{"compound": "HP-bismuth sesquioxide", "space_group": "P31c", "system": "+1.6% biaxial strain in the (0001) plane, other dimensions held", "experiment": "unstrained Bi2O3 (P21/c): static permittivity = 40", "method": "DFT (PBEsol)", "static permittivity": 43}
{"compound": "LuAt3", "space_group": "Cmcm", "system": "on the lattice of LaAt3", "method": "HSE06+D3(BJ)", "lowest optical phonon at the zone centre (negative if imaginary) [cm⁻¹]": 18.71}